Calculated properties

| formula | symmetry | system | method | remark | result |
|---|---|---|---|---|---|
| MoNbS4 | Cm | Ta_Nb, with 16.7% tantalum | DFT-PBEsol | doubtful | density of states within about 0.4 eV of the Fermi level 0.429 states/eV per atom |
| hexagonal close-packed ruthenium | - | V_Ru^×, 36-atom supercell, referenced to the pure elements | GFN1-xTB (tight binding) | - | defect formation energy 0.8 eV |
| BaCP2 | R-3m | - | HSE06@PBE | - | computed smallest direct gap 1.257 eV |
| magnesium titanate | - | Ti_Mg^× in a sheet, 30 atoms per supercell | DFT-PBEsol | - | net spin moment of the cell 2 μB; largest spin moment on one atom 0.517 μB |
| Ti4Si3Ge | Fmmm | Sb_Ge, on 1 of 4 sublattice sites | vdW-DF-cx | - | density of states within about 0.4 eV of the Fermi level 0.645 states/eV per atom |
| SbGaSe2Te | C2/m | 2D sheet, 1 layer thick | vdW-DF-C09 | - | density of states within about 0.2 eV of the Fermi level 0.306 states/eV per atom |
| In2GaSe3 | Cm | - | PBE+D3 | - | mean electron mass 0.08 electron masses |
| ZrSSe | P3m1 | 2D sheet, 1 layer thick | PBE+D3(BJ) | - | ionization potential 5.8 eV |
| B2 RuAl | - | - | DFT-PBE | - | density of states within about 0.4 eV of the Fermi level 0.732 states/eV per atom |
| rubidium manganese bromide (10-10) surface | P6_3/mmc | 19.8 Å thick | DFT-PBE | - | ionization potential 4.6 eV |
| GeSi3 | Pmn2_1 | V_Si^× (next to 1 Ge and 3 Si), 32 atoms per supercell | DFT-PBEsol | - | mean outward shift of the defect site's first shell of neighbours -0.175 Å; largest shift of a host atom 0.288 Å |
| GeCrTe3 | R-3 | 2D sheet, 2-layer stack | PBE+D3(BJ) | - | largest spin moment on one atom 2.816 μB |
| ZrWTe8 | P422 | (100) surface, 6.5 Å film | revPBE | doubtful: it includes the strain energy of another functional's geometry | surface energy 0.1 J/m² |
| Mo3WTe8 | P-6m2 | V_Te^× (site 1 of 4), 36-atom supercell, referenced to the pure elements | DFT-r2SCAN | doubtful: it includes the strain energy of another functional's geometry | defect formation energy 1.8 eV |
| Ag6Ca6As5P | P-6 | - | DFT (LDA) | doubtful: it includes the strain energy of another functional's geometry | energy of mixing from CaAgP and CaAgAs in the P-62m structure 0.293 meV/atom |
| LiNbO3-type ScFeO3 | R3c | neutral Fe-on-Sc antisite, 40-atom cell | r2SCAN+rVV10 | - | computed widest gap near the Fermi level 1.748 eV; computed gap between filled and empty levels 1.748 eV |